Simulation summary

Within r2SCAN+rVV10, an isolated Ti atom on a WSe2 monolayer under 1.5% in-plane biaxial tensile strain is found to have a d_min(adatom–Se) at the lowest-energy adsorption site of 2.54 Å, an adatom z coordinate at its ground-state site, with the clean surface's topmost atom at z = 0 of 1.64 Å, a Bader charge in the most favourable adsorption site of 0.84 e and an unsigned Hirshfeld spin moment of the adatom in its ground-state adsorption site of 2.56 μ_B.
Within r2SCAN+rVV10, an isolated Ir atom adsorbed on the basal plane of single-layer 1T-HfSe2 (remark: may depend on the cell and k-mesh) is found to have a d_min(adatom–Se) at the lowest-energy adsorption site of 2.41 Å, an adatom z coordinate at its ground-state site, with the clean surface's topmost atom at z = 0 of 0.33 Å, a Bader charge in the most favourable adsorption site of -0.47 e and an unsigned Hirshfeld spin moment of the adatom in its ground-state adsorption site of 0.47 μ_B.
a single H adatom on monolayer 1T-PtSe2 was studied in r2SCAN+rVV10, where its nearest-neighbor Se distance at the saddle point of the minimum-barrier hop equals 1.49 Å, its adatom height at the transition state of the easiest hop, relative to the clean surface's outermost atom equals 0.91 Å, its Bader charge at the saddle point of the lowest-barrier hop equals -0.05 e and its magnitude of the adatom's Hirshfeld magnetic moment (spin only) at the easiest hop's transition state equals 0.03 μ_B.